Formula; Symmetry; Theory; Effective mass of electrons [m_e]
ScInO3; R3c; vdW-DF-cx; 0.40
Al2SeS; P63mc; PBE+D3(BJ); 0.49